First-principles data

Formula & Symmetry & Case & Functional & Result \\
\hline
In₂GaAs₃ & I-4m2 & (116) facet, In₂GaAs₃-terminated, with In₂GaAs₃ beneath & r²SCAN+rVV10 & outward displacement of the outermost In atoms relative to the slab centre -0.42 Å; outward displacement of the outermost Ga atoms relative to the slab centre -0.55 Å \\
Y₂Co(SO₄)₂(TeO₃)₂ & P-1 & (001) facet, Y-terminated, with O beneath & r²SCAN+U & outward displacement of the outermost Y atoms relative to the slab centre -0.50 Å \\
cubic SrMoO₃ & - & (210) facet, terminated by half a plane of SrO, with MoO₂ beneath & r2SCAN meta-GGA & outward displacement of the outermost Sr atoms relative to the slab centre -0.28 Å; outward displacement of the outermost O atoms relative to the slab centre -0.12 Å \\
Sn₃BiAs₄ & Cmmm & (110) facet, terminated by half a plane of SnBi, with 2 As beneath & r²SCAN+rVV10 & outward displacement of the outermost Bi atoms relative to the slab centre -0.18 Å; outward displacement of the outermost Sn atoms relative to the slab centre -0.23 Å \\